* ZrPtGe (space group F-43m), (110) surface, 4.3 Å film: SevenNet-0 (machine-learned potential) surface energy 1.38 J/m2
* orthorhombic ScLaO₃ (space group Pnma, No. 62), (001)-oriented surface, 5.7-Å-thick slab: PBE surface energy 1.09 J/m2
* Co (space group Fm-3m, No. 225), (111)-oriented surface, 4.1-Å-thick slab: r²SCAN surface energy 2.31 J/m2; vs experimental value: Co (Fm-3m): mean surface energy 2.282 J/m² (high temperature, near melting point)
* hieratite (K₂SiF₆), (110)-oriented surface, 5.7-Å-thick slab: PET-OMAD-S (machine-learned potential) surface energy 0.17 J/m2
* B₂NAs (space group C2/m, No. 12), (010)-oriented surface, 5.3-Å-thick slab: r²SCAN (remark: doubtful: it includes the strain energy of another functional's geometry) surface energy 0.71 J/m2
* MnSb4 (space group C2/m), (110) surface, 3.9 Å film: RPBE (remark: doubtful: it includes the strain energy of another functional's geometry) surface energy 0.44 J/m2
* HfCoNiSi2 (space group P4/nmm), (100) surface, 5.5 Å film: PBEsol surface energy 2.69 J/m2
* TaP₄ (space group P4/mmm, No. 123), (101)-oriented surface, 10.8-Å-thick slab: MACE-MPA-0 (machine-learned potential) surface energy 0.88 J/m2
* NbTaO₅ (space group P2₁/m, No. 11), (010)-oriented surface, 7.7-Å-thick slab: r²SCAN (remark: doubtful: it includes the strain energy of another functional's geometry) surface energy 0.71 J/m2
* B4 ZnO, (10-10)-oriented surface, 8.5-Å-thick slab: PBE+D4 (remark: doubtful: it includes the strain energy of another functional's geometry) surface energy 1.10 J/m2
* vacancy-ordered double perovskite SnCs₂Cl₆ (space group Fm-3m, No. 225), (110)-oriented surface, 3.7-Å-thick slab: PET-MAD-S 1.6 (machine-learned potential) surface energy 0.14 J/m2
* ordered Zr₀.₅Ti₀.₅Si (space group Pmn2₁, No. 31), (100)-oriented surface, 3.7-Å-thick slab: PBEsol surface energy 2.13 J/m2
* AlAg (space group P2/m, No. 10), (100)-oriented surface, 13.5-Å-thick slab: PBE+D3 (remark: doubtful: it includes the strain energy of another functional's geometry) surface energy 1.35 J/m2
* HgZnS2 (space group P3m1), (11-20) surface, 7.9 Å film: revPBE (remark: doubtful: it includes the strain energy of another functional's geometry) surface energy 0.07 J/m2
* FeB-type HfSi, (010)-oriented surface, 7.5-Å-thick slab: rev-vdW-DF2 (remark: doubtful: it includes the strain energy of another functional's geometry) surface energy 2.16 J/m2
* Nb2AsP (space group Imm2), (010) surface, 6.9 Å film: r²SCAN (remark: doubtful: it includes the strain energy of another functional's geometry) surface energy 2.52 J/m2